Calculated properties

Crystal & Space group & Functional & Shear modulus G [GPa] & E [GPa] \\
\hline
triclinic In7VSe20 & P1 & r2SCAN+rVV10 & 11 & 27 \\